DFT results

A (10$\bar{1}$0)-oriented surface of MnTiBa$_{2}$Se$_{6}$ (space group P$\bar{3}$m1, no. 164) (18.0 Å slab) was studied in DFT (PBEsol) (remark: not the ground state), where its average nearest-neighbor distance equals 2.636 angstrom, its vertical distance between the film's topmost and bottommost nuclei equals 16.07 angstrom and its minimum atomic pair distance r$_{min}$ equals 2.424 angstrom.
The (001) surface of Ti6CoCu5 (space group C2/m) (6.3 Å film) was studied in DFT (PBEsol), where its average nearest-neighbor distance equals 2.507 angstrom, its vertical distance between the film's topmost and bottommost nuclei equals 4.043 angstrom and its minimum atomic pair distance r$_{min}$ equals 2.467 angstrom.